First-principles data

monoclinic cuprous oxide (Cu2O) (C2/m), (4 0 1) slab / r²SCAN+U / γ_surf: 0.60 J/m2
tetragonal titanium nitride fluoride (TiNF) (P4/mmm), face: (0 0 1) / r²SCAN+rVV10 / relative area of the {001} form in the equilibrium morphology: 40 %
tetragonal W5Si6 (1 0 5) surface (I4/mmm) / DFT (r2SCAN) / work function: 4.93 eV
orthorhombic EuMn2AsN (Cmcm) / DFT (r2SCAN) / bulk modulus B0: 75 GPa
tetragonal WRh4Zn3 (P4/mmm) / DFT (r2SCAN) / E_form: -0.41 eV atom⁻¹
orthorhombic palladium dioxide (PdO2) (Pnnm) / r²SCAN+rVV10 / shear modulus: 53 GPa / Young modulus: 135 GPa
Mg4Al6O12S (I-43m) / DFT (r2SCAN) / shear modulus: 44 GPa / Young modulus: 117 GPa
hexagonal La2BeSiO2 (P63/mmc) / DFT (r2SCAN) (remark: with most of the surface rearranged) / Wulff-averaged surface energy: 0.98 J/m2 / flatness of the Wulff polyhedron: 1.31 / elongation of the Wulff shape: 1 / equilibrium morphology sphericity: 0.93 / formation energy E_f of 5 nm NPs: -2.111 eV atom⁻¹
trigonal CaRu2O6 (P-31m) / r²SCAN+rVV10 / maximum on-site magnetic moment: 1.42 μ_B / μ_0M_s: 0.00 T / ferromagnetic stabilization energy relative to the lowest competing magnetic order: -162 meV per magnetic atom
orthorhombic B2AsP (Pca21) / DFT (r2SCAN) / atomic volume: 12.6 Å3/atom
Ti8Pt8Si7Sb (F-43m) / DFT-PBEsol / E_form: -0.93 eV atom⁻¹
tetragonal CdAl2F8 (P42/n) / r²SCAN+rVV10 / mass per unit volume: 3.63 g/cm^3 / energy relative to the most stable decomposition products: 102 meV per atom / atomisation energy per atom: 4.88 eV atom⁻¹